Calculated properties

Q: What does DFT-PBE give for Hf₆ZrN₇ in C2/m ((001) biaxial strain, ε = +1.6%)?
A: The near-Fermi-level density of states (DOS, window half-width ≈ 0.4 eV) is 0.329 states/eV per atom, the E(ε) − E(0) is 9.199 meV/atom and the average in-plane normal stress (+ tensile, − compressive) is 7.816 GPa.